We ran r²SCAN on the copper indium gallium selenide Cu₃In₂GaSe₆ in C2, no. 5 and found that its lattice thermal conductivity along the a axis at 300 K from the Boltzmann transport equation with r2SCAN is 5.40 W m⁻¹ K⁻¹, its component of the lattice thermal conductivity tensor along b at 300 K (DFT-r2SCAN, BTE) is 5.76 W m⁻¹ K⁻¹, its κph ∥ c (300 K, BTE, r2SCAN) is 5.63 W m⁻¹ K⁻¹, its phonon mean free path at which the normalized cumulative κL reaches 0.5 (BTE with r2SCAN, T = 300 K) is 221.2 nm, its isotope-pure κph at T = 300 K, averaged over directions (BTE, r2SCAN) is 5.62 W m⁻¹ K⁻¹ and its four-phonon scattering fraction for heat-carrying modes at 300 K from the Boltzmann transport equation with r2SCAN is 16.0 %. When the bismuth arsenide Bi₁₇As₂ in R3m, no. 160 is calculated with r²SCAN+rVV10, the net magnetization is 0.00 μ_B/atom.